compound & symmetry & functional & lowest optical phonon at the zone centre (negative if imaginary) [cm⁻¹] & mean lattice thermal conductivity at 300 K [W/(m K)] & lattice thermal conductivity across the c axis at 300 K [W/(m K)] & lattice thermal conductivity along the c axis at 300 K [W/(m K)] & mean lattice thermal conductivity at 300 K with a single isotope of each element [W/(m K)] \\
\hline
Ga₅AlPAs₅ & P3m1 & PET-OMat-S (machine-learned potential) & 37.47 & 25.49 & 28.47 & 19.53 & 25.90 \\